Simulation summary

compound; space group; theory; remark; mixing energy relative to Mg2LaZn2 and Mg2LaHg2 in the I4/mmm structure [meV per atom]
HgLaMg2Zn; Cmcm; PBEsol; doubtful: the cell and its end members may not have kept one structure; -2.782